First-principles data

## Fe<sub>4</sub>Pd<sub>5</sub> in No. 139
PET-OMat-S (machine-learned potential) results
remark: doubtful: the cell is unstable against strain in DFT
bulk modulus B: 151 GPa

## BaSr5ZrO8 in Immm
r²SCAN results
ρ<sub>calc</sub>: 4.870 g/cm³
average distance from each atom to its closest neighbor: 2.363 angstrom
a-axis lattice constant: 7.174 angstrom
b-axis length: 7.347 angstrom
c lattice constant: 10.28 angstrom
mean bond length at the Sr site for 6-fold coordination: 2.580 angstrom